Calculated properties

Within PBE0@PBE, SnGeO4 [P321] (at 0.5 GPa) is found to have a theoretical smallest direct gap of 4.738 eV.
Within HSE06@PBE, Na2BaMgP2O8 [P-3] (-2.25% biaxial strain in the (0001) plane, other dimensions held) is found to have a theoretical smallest direct gap of 7.384 eV.